Simulation summary

r2SCAN+D3(BJ)-ATM predicts that a phosphorus-for-selenium substitution (P_Se) in Cd3Zn3S4Se2 [P-4m2] (1 of 4 replaced) (remark: doubtful: the moment doesn't fit the electron count, so bands are partly filled on this k-mesh) has a total spin moment ms of the cell of 0.873 μB and a maximum atom-resolved spin moment of 0.283 μB.